Relaxed structures from a DFT study of interstitial H in amorphous In-Si oxide (In:Si = 5:1)

They can include metastable forms and reference structures, such as a clean host or a free molecule. Learned potentials proposed many of the starting structures, and made any amorphous part.

A periodic cell (HIn50O95Si10, charge -1), relaxed in HSE06:
156
Lattice="12.7055 0 0 0 12.7055 0 0 0 12.7055" pbc="T T T"
O 1.252 6.64 0.102
O 6.741 2.543 0.328
In 8.698 3.178 0.302
O 3.332 4.19 0.299
O 7.899 7.714 0.326
In 4.42 9.152 0.309
O 4.803 7.002 0.423
O 4.88 12.692 0.354
O 12.605 9.334 0.52
In 5.402 4.096 0.628
O 10.528 5.622 0.791
Si 11.786 0.153 0.871
O 0.361 3.668 0.87
In 11.969 7.194 0.874
O 2.992 10.337 1.436
O 0.261 11.863 1.384
In 1.897 5.044 1.503
In 3.014 12.501 1.455
O 7.984 0.269 1.597
O 7.01 5.073 1.635
O 10.144 10.37 1.823
In 6.143 1.223 1.898
In 6.601 7.082 1.855
O 9.666 3.185 2.108
O 5.335 8.78 2.193
O 11.178 0.788 2.256
H 2.791 7.265 2.29
In 11.417 4.344 2.366
O 0.212 5.93 2.355
O 5.162 3.088 2.51
In 12.174 10.261 2.535
O 1.928 1.209 2.653
O 11.309 8.208 2.739
O 4.466 0.398 2.919
In 9.2 1.319 2.948
In 3.122 8.871 3.108
O 2.758 4.382 3.329
In 9.407 9.199 3.33
In 3.439 2.413 3.454
O 7.723 7.992 3.515
O 1.12 9.392 3.522
In 6.857 4.227 3.616
In 0.118 1.073 3.664
O 7.389 2.2 3.729
O 12.346 3.08 3.925
O 5.63 5.984 3.989
In 12.661 7.213 3.996
In 6.17 9.471 3.953
O 7.74 10.733 4.043
O 11.136 5.647 4.253
O 4.294 10.276 4.334
O 12.303 11.781 4.262
O 9.173 0.086 4.634
O 8.496 5.456 4.624
In 3.458 5.8 4.642
O 3.407 7.798 4.928
In 4.292 12.311 4.903
O 6.415 0.012 5.113
O 10.218 9.907 5.087
Si 7.85 11.953 5.079
O 1.233 6.007 5.186
O 4.179 1.815 5.354
Si 9.951 5.489 5.352
In 7.032 6.809 5.357
In 0.994 10.432 5.354
O 2.328 12.097 5.386
In 0.097 4.219 5.713
O 12.569 8.47 5.651
In 6.341 2 5.82
O 6.573 4.023 5.826
In 10.801 11.867 5.826
O 6.127 8.627 5.874
O 10.406 4.114 6.096
In 4.144 9.172 6.322
O 11.213 1.109 6.388
O 1.315 2.604 6.373
O 9.95 6.755 6.403
O 3.6 4.881 6.539
O 8.146 11.621 6.672
In 10.815 8.804 6.766
O 2.191 9.531 6.932
In 0.944 7.242 7.016
O 4.501 11.311 7.016
O 8.159 1.529 7.085
O 0.382 11.793 7.056
In 3.25 2.651 7.182
In 10.022 2.551 7.345
O 7.252 6.578 7.434
O 0.073 5.388 7.516
In 2.494 11.69 7.519
In 0.249 1.232 7.642
O 10.697 10.785 7.633
Si 8.027 0.086 7.848
O 5.293 2.506 7.774
In 6.408 4.403 7.864
Si 3.506 5.507 8.054
O 2.672 6.901 8.153
O 12.544 8.646 8.229
O 6.505 0.035 8.414
O 2.387 0.942 8.403
O 11.822 2.809 8.463
O 8.509 4.542 8.516
In 9.166 6.521 8.482
O 4.532 9.001 8.509
O 5.022 5.826 8.573
O 9.796 8.484 8.581
O 3 4.169 8.847
In 6.202 7.687 8.831
In 5.539 10.901 8.787
In 12.453 10.953 8.888
O 9.043 12.449 9.033
O 7.153 9.673 9.304
In 9.306 10.4 9.304
O 9.418 2.43 9.419
In 12.292 4.592 9.393
O 1.837 10.869 9.43
In 2.607 8.887 9.458
O 12.373 0.301 9.562
In 5.792 1.51 9.728
O 6.882 3.224 9.821
O 10.835 6.05 9.767
Si 8.438 3.621 9.875
In 11.582 8.01 9.954
O 8.095 7.144 10.278
O 0.997 7.769 10.428
O 11.267 10.111 10.391
O 4.562 11.927 10.388
In 2.486 0.592 10.516
In 10.976 1.506 10.466
O 4.075 1.984 10.66
O 1.189 5.097 10.672
O 5.53 7.758 10.834
In 3.128 3.838 10.936
O 3.249 6.512 10.987
O 11.831 3.323 11.176
O 6.796 0.063 11.264
O 8.784 4.372 11.287
Si 1.632 6.534 11.252
O 1.592 2.419 11.391
O 5.306 5.018 11.411
In 7.355 8.895 11.402
O 2.988 9.254 11.534
O 8.773 10.483 11.516
Si 4.78 6.522 11.577
Si 5.486 11.946 11.762
O 9.476 1.58 11.94
O 10.733 7.894 11.941
In 9.242 6.379 11.96
Si 0.248 2.788 12.226
O 5.884 10.386 12.156
O 2.157 12.268 12.231
In 8.586 12.488 12.358
In 10.631 9.965 12.471
In 1.522 10.336 12.508
O 12.361 1.318 12.628
O 10.754 12.081 12.6

A periodic cell (HIn50O95Si10, charge -1), relaxed in r2SCAN:
156
Lattice="12.7055 0 0 0 12.7055 0 0 0 12.7055" pbc="T T T"
O 1.279 6.719 0.162
In 4.457 9.132 0.209
O 4.853 0.012 0.345
O 6.752 2.485 0.335
O 7.856 7.691 0.346
In 8.678 3.283 0.389
O 3.323 4.22 0.358
O 4.759 6.953 0.48
O 12.6 9.329 0.52
In 5.391 4.027 0.627
O 10.483 5.575 0.787
Si 11.809 0.169 0.879
O 0.418 3.719 0.925
In 11.935 7.169 0.883
O 2.981 10.312 1.343
O 0.285 11.862 1.382
In 2.968 12.496 1.42
O 7.977 0.204 1.631
O 7.08 4.995 1.577
In 2.017 5.216 1.658
O 10.145 10.408 1.838
In 6.136 1.175 1.92
In 6.548 7.013 1.885
O 9.652 3.204 2.207
O 5.296 8.807 2.161
O 11.19 0.774 2.274
In 11.468 4.29 2.361
O 0.152 5.912 2.358
O 5.16 3.054 2.538
In 12.189 10.261 2.532
O 1.91 1.162 2.652
O 11.325 8.216 2.759
O 4.454 0.3 2.928
O 2.778 6.944 2.868
In 9.211 1.291 2.952
In 3.135 8.946 2.959
In 9.418 9.191 3.328
In 3.424 2.354 3.48
O 2.656 4.248 3.483
O 7.731 7.974 3.492
O 1.16 9.361 3.523
In 6.912 4.199 3.597
In 0.12 1.052 3.71
O 7.383 2.154 3.752
O 5.697 6.026 3.893
In 6.183 9.438 3.93
O 12.324 3.049 3.953
In 0.089 7.243 3.962
O 7.739 10.717 4.024
O 12.294 11.743 4.276
O 11.262 5.633 4.372
O 4.225 10.099 4.39
O 8.565 5.444 4.582
In 3.435 5.838 4.582
O 9.174 0.065 4.65
In 4.299 12.239 4.914
O 10.171 9.91 5.118
Si 7.85 11.922 5.083
O 6.405 12.673 5.114
O 1.299 6.078 5.267
O 4.179 1.742 5.378
Si 9.993 5.474 5.375
In 7.093 6.777 5.351
In 0.97 10.402 5.377
O 2.325 12.053 5.376
H 3.727 7.496 5.47
O 12.549 8.487 5.648
In 0.095 4.255 5.69
In 6.335 1.991 5.806
O 6.571 4.043 5.791
O 6.18 8.609 5.86
In 10.787 11.864 5.853
O 10.394 4.096 6.14
O 11.201 1.106 6.435
O 1.289 2.614 6.372
O 9.919 6.755 6.419
In 4.196 9.091 6.389
O 3.615 4.88 6.548
O 8.147 11.601 6.683
In 10.791 8.795 6.778
O 2.205 9.426 6.904
O 4.507 11.241 7.003
O 8.139 1.523 7.09
In 0.906 7.243 7.062
O 0.387 11.785 7.069
In 3.243 2.674 7.157
In 9.995 2.554 7.411
O 7.244 6.523 7.443
O 0.025 5.383 7.547
In 2.504 11.677 7.52
In 0.249 1.246 7.664
O 10.697 10.783 7.667
O 5.292 2.514 7.759
Si 8.009 0.077 7.853
In 6.409 4.403 7.854
Si 3.501 5.499 8.069
O 2.654 6.889 8.198
O 12.536 8.657 8.253
O 6.475 0.025 8.394
O 2.399 0.944 8.374
O 8.558 4.477 8.51
In 9.171 6.482 8.488
O 4.567 8.965 8.542
O 11.796 2.777 8.561
O 5.011 5.82 8.621
O 9.787 8.465 8.615
In 5.542 10.885 8.816
O 2.966 4.168 8.863
In 6.231 7.637 8.908
In 12.458 10.96 8.914
O 9.021 12.449 9.047
O 7.164 9.662 9.335
In 9.3 10.402 9.323
In 12.286 4.591 9.446
In 2.594 8.832 9.42
O 1.851 10.833 9.411
O 9.377 2.357 9.494
O 12.469 0.313 9.643
In 5.75 1.513 9.712
O 6.849 3.239 9.811
O 10.803 6.042 9.831
Si 8.418 3.587 9.898
In 11.565 8.009 9.986
O 8.032 7.117 10.26
O 11.278 10.118 10.421
O 4.553 11.952 10.379
In 2.4 0.646 10.499
In 11.012 1.531 10.539
O 0.973 7.78 10.466
O 4.046 2.002 10.679
O 1.166 5.121 10.738
O 5.503 7.782 10.926
In 3.122 3.877 10.972
O 3.24 6.503 11.014
O 6.793 0.099 11.251
O 11.817 3.376 11.253
O 8.744 4.373 11.292
Si 1.622 6.558 11.309
O 1.577 2.465 11.402
O 5.308 5.004 11.417
In 7.372 8.916 11.435
O 2.996 9.246 11.475
O 8.774 10.517 11.534
Si 4.767 6.499 11.623
Si 5.48 11.983 11.753
In 9.211 6.363 11.959
O 10.681 7.905 11.968
O 9.516 1.652 12.057
O 5.904 10.427 12.146
O 2.128 12.26 12.189
Si 0.264 2.849 12.287
In 1.491 10.317 12.409
In 8.588 12.552 12.362
In 10.625 9.992 12.494
O 10.785 12.115 12.576
O 12.395 1.358 12.671

A periodic cell (HIn50O95Si10, charge -1), relaxed in HSE06:
156
Lattice="12.7055 0 0 0 12.7055 0 0 0 12.7055" pbc="T T T"
O 1.255 6.693 0.151
In 4.458 9.149 0.233
In 8.701 3.188 0.328
O 7.85 7.698 0.347
O 4.866 0.001 0.35
O 6.747 2.529 0.362
O 3.325 4.253 0.363
O 4.772 7.003 0.458
O 12.609 9.339 0.512
In 5.387 4.062 0.654
O 10.495 5.603 0.797
Si 11.798 0.159 0.88
O 0.403 3.707 0.921
In 11.942 7.171 0.885
O 2.989 10.317 1.365
O 0.275 11.866 1.392
In 2.999 12.496 1.429
O 7.988 0.257 1.604
O 7 5.048 1.645
In 2.015 5.224 1.669
O 10.156 10.371 1.828
In 6.142 1.2 1.926
In 6.547 7.053 1.891
O 9.68 3.178 2.131
O 5.297 8.813 2.18
O 11.178 0.768 2.272
In 11.469 4.29 2.349
O 0.152 5.909 2.365
O 5.145 3.047 2.54
In 12.192 10.254 2.524
O 1.935 1.143 2.672
O 11.332 8.213 2.755
O 4.474 0.302 2.93
O 2.807 6.948 2.86
In 9.203 1.311 2.957
In 3.125 8.947 2.982
In 9.422 9.192 3.328
In 3.425 2.361 3.492
O 2.671 4.254 3.48
O 7.728 7.998 3.496
O 1.156 9.378 3.522
In 6.871 4.222 3.63
In 0.118 1.045 3.667
O 7.388 2.186 3.741
In 6.18 9.46 3.935
O 12.33 3.038 3.953
O 5.675 6.034 3.971
In 0.038 7.223 3.978
O 7.725 10.743 4.017
O 12.296 11.75 4.275
O 11.234 5.613 4.369
O 4.225 10.112 4.385
O 9.166 0.078 4.645
O 8.543 5.459 4.619
In 3.43 5.847 4.584
In 4.292 12.249 4.915
O 10.164 9.902 5.113
Si 7.843 11.939 5.079
O 6.399 12.691 5.119
O 1.284 6.077 5.25
O 4.177 1.749 5.383
Si 9.981 5.47 5.392
In 7.085 6.813 5.362
In 0.977 10.409 5.367
O 2.338 12.047 5.395
H 3.706 7.51 5.47
O 12.547 8.483 5.642
In 0.122 4.242 5.686
In 6.327 1.988 5.821
O 6.566 4.018 5.814
O 6.163 8.634 5.85
In 10.784 11.852 5.838
O 10.372 4.092 6.155
O 11.203 1.078 6.442
O 1.298 2.606 6.402
O 9.938 6.749 6.434
In 4.188 9.107 6.387
O 3.582 4.874 6.55
O 8.134 11.605 6.672
In 10.797 8.791 6.773
O 2.2 9.429 6.863
O 4.502 11.244 7.019
O 8.14 1.516 7.089
In 0.912 7.24 7.052
O 0.398 11.775 7.071
In 3.243 2.669 7.176
In 10.014 2.525 7.385
O 7.247 6.573 7.442
O 0.065 5.362 7.525
In 2.5 11.657 7.529
O 10.702 10.776 7.647
In 0.254 1.223 7.663
Si 8.004 0.072 7.848
O 5.287 2.514 7.773
In 6.398 4.404 7.857
Si 3.495 5.496 8.067
O 2.65 6.886 8.2
O 12.522 8.628 8.239
O 6.479 0.023 8.407
O 2.397 0.919 8.405
O 11.813 2.77 8.542
O 8.482 4.535 8.54
In 9.166 6.503 8.496
O 4.555 8.97 8.54
O 5.015 5.823 8.586
O 9.783 8.476 8.602
In 5.541 10.884 8.815
O 2.991 4.169 8.88
In 6.224 7.651 8.893
In 12.455 10.943 8.9
O 9.019 12.436 9.032
O 7.156 9.664 9.333
In 9.306 10.397 9.312
O 9.398 2.418 9.448
In 12.3 4.587 9.416
O 1.839 10.783 9.392
In 2.612 8.814 9.458
O 12.421 0.292 9.608
In 5.76 1.509 9.718
O 6.858 3.212 9.838
O 10.831 6.04 9.775
Si 8.411 3.608 9.895
In 11.565 8.001 9.975
O 8.069 7.135 10.287
O 11.272 10.104 10.402
O 4.57 11.942 10.388
In 2.445 0.655 10.524
In 11.015 1.545 10.483
O 0.972 7.769 10.463
O 4.062 2.007 10.683
O 1.174 5.111 10.719
O 5.515 7.766 10.89
In 3.126 3.873 10.988
O 3.233 6.522 11.018
O 11.839 3.353 11.229
O 6.802 0.089 11.27
O 8.758 4.369 11.302
Si 1.614 6.545 11.303
O 1.595 2.45 11.431
O 5.29 5.015 11.435
In 7.375 8.904 11.425
O 2.997 9.252 11.503
O 8.781 10.496 11.529
Si 4.762 6.515 11.615
Si 5.493 11.972 11.761
O 9.505 1.597 11.965
In 9.207 6.37 11.993
O 10.7 7.893 11.962
O 5.907 10.415 12.152
O 2.145 12.258 12.201
Si 0.262 2.831 12.287
In 1.507 10.324 12.436
In 8.598 12.511 12.358
In 10.637 9.975 12.479
O 10.774 12.09 12.599
O 12.38 1.347 12.671
